Computed values

When Fe2CoPt5Ni2 (P2/m, No. 10) is calculated with DFT (PBEsol), the unit cell dimension a is 4.528 Å, the lattice parameter b is 2.683 Å and the cell parameter along the c axis is 10.86 Å.

We ran DFT (r2SCAN) on Ta2IrAl3 (P63/mmc) and found that its mean atomic volume is 15.3 Å^3/atom.

When MgTiIrRh (F-43m, No. 216) is calculated with rev-vdW-DF2, the DOS near E_F (about ±0.4 eV) is 0.273 states/eV per atom.

We ran DFT (r2SCAN) on the neutral Ba vacancy (V_{Ba}) (14-fold site) in Ba3SrMg4 (P4/mmm, No. 123) (32-atom cell, from the pure elements) and found that its ΔE_f is 1.63 eV.

We ran SevenNet-0 (machine-learned potential) on Ag substituting for Cu (Ag_{Cu}) in RuCo2Cu (P4/mmm, No. 123) (1 in 8) and found that its substitutional energy is 1.25 eV.

When a (100)-oriented In4GaAs4Sb surface (I-4m2, No. 119) (6.5 Å film) is calculated with DFT (r2SCAN), the γ_surf is 0.57 J m-2.

When Sc2ZrTaNi8Ga4 (Imm2, No. 44) is calculated with DFT (r2SCAN), the DOS near E_F (about ±0.4 eV) is 0.573 states/eV per atom and the enthalpy of mixing ΔH_mix from the P-6m2 end members ScZrNi4Ga2 and ScTaNi4Ga2 is 0.542 meV/atom.

When a (11-20)-oriented SrCaAu2Zn2 surface (P-3m1, No. 164) (4.5 Å film) is calculated with r2SCAN+SOC, the vacuum work function is 3.14 eV.

We ran r2SCAN+SOC on a neutral vanadium antisite on the Pd site in Ti3VPdSi3 (Pm, No. 6) (32-atom cell, from the pure elements) and found that its ΔE_f is 0.02 eV.

We ran OFR2 on PbGe8C (Cm, No. 8) and found that its computed bandgap is 0.00 eV.

When V2Pd3 (Cmcm, No. 63) is calculated with DFT (r2SCAN), the mean atomic volume is 14.1 Å^3/atom.

When ScInAl (P-6m2, No. 187) is calculated with hybrid DFT (HSE06), the DOS near E_F (about ±0.2 eV) is 0.347 states/eV per atom and the mean magnitude of the group velocity on the Fermi surface is 6.170 10⁵ m/s.

We ran DFT (PBEsol) on ZrCr2Al4 (I4/mmm, No. 139) and found that its frequency of the lowest Γ-point optical mode (negative values denote imaginary frequencies) is 147.7 cm^-1.

When Ni substituting for Cu (Ni_{Cu}) in TiCoCuAl (F-43m, No. 216) (1 in 8) is calculated with DFT (PBEsol), the substitutional energy is -0.73 eV.

When Cu substituting for Mg (Cu_{Mg}) (site 1 of 2) in Mg2Cd3S5 (R3m, No. 160) (1 in 8) is calculated with DFT (PBEsol), the computed largest gap near E_F is 1.329 eV and the computed energy gap between occupied and unoccupied states is 0.000 eV.

When the (010) surface of Cd2HgO3 (Imm2) (5.4 Å film) is calculated with hybrid DFT (HSE06), the computed bandgap is 1.37 eV.

We ran hybrid DFT (HSE06) on copper cadmium tin sulphide (Fmm2, No. 42) and found that its orientationally averaged effective hole mass (harmonic average) is 0.381 m_e.

We ran MACE-MPA-0 (machine-learned potential) on TiV5 (Cmmm, No. 65) and found that its formation enthalpy is 0.04 eV/atom.

When the neutral W vacancy (V_{W}) (site 2 of 4) in W4MoS7Se3 (Cm, No. 8) (30-atom cell) is calculated with r2SCAN+rVV10 (remark: doubtful: the moment doesn't fit the electron count, so bands are partly filled on this k-mesh), the total spin magnetic moment of the cell is 0.667 μ_B and the maximum spin magnetic moment on a single atom is 0.095 μ_B.

When In substituting for Ta (In_{Ta}) in 1T-tantalum disulphide (1 in 9) is calculated with optB86b-vdW, the DOS near E_F (about ±0.4 eV) is 0.440 states/eV per atom.

When the neutral W vacancy (V_{W}) (12-fold site) in a sheet of WSTe (36-atom cell, from the pure elements) is calculated with MS0 (remark: doubtful: it includes the strain energy of another functional's geometry), the ΔE_f is 3.97 eV.

When a (110)-oriented TlPS3 surface (Immm, No. 71) (20.5 Å film) is calculated with hybrid DFT (HSE06), the ionisation energy is 6.30 eV.

When the neutral S vacancy (V_{S}) (site 1 of 3) in Zn6S3Se2Te (Cm, No. 8) (36-atom cell, from the pure elements) is calculated with hybrid DFT (HSE06), the ΔE_f is 3.85 eV.

When S substituting for Br (S_{Br}) in KSrBrI2 (Cmcm, No. 63) (16.7% S) is calculated with HISS (remark: doubtful: the step to a band edge, which was taken from another method's bands, may not hold here), the computed largest gap near E_F is 2.494 eV.